Calculated properties

[rev-vdW-DF2] alpha-cristobalite SiO₂ (101) surface carrying 4.9 × 10¹⁴ single silanols/cm², band of the O-H stretch of hydrogen-bonded OH bonded to Si (one mode per cell) at the reacting site before the step Al-O-H* + Hf(NMe2)4 → Al-O-Hf(NMe2)3* + HNMe2 (earlier: AlMe3 monomer binds at O-H and loses Me as CH4, then H2O replaces the grafted group's Me with OH, releasing CH4 (twice)), supercell cross-section 1.6 nm² (remark: not checked against measurements): surface-normal component of the infrared intensity per cell = 260 km/mol